An O atom (bonded to 1 In, 1 Ga and 2 Zn; 2.50 Å from the defect) at interstitial H (charge -1; as H on metal; nearest metals Ga at 1.6 Å, In at 2.5 Å, In at 2.5 Å, Zn at 2.6 Å and Ga at 2.6 Å) in low-density non-crystalline InGaZnO4 (mass density 5.53 g/cm³) was studied in HSE06 on r²SCAN geometries (remark: such values missed their lab check; a learned potential made the glass; usually not the lowest form at this charge), where its quadrupole coupling C_Q of ¹⁷O equals 2.27 MHz.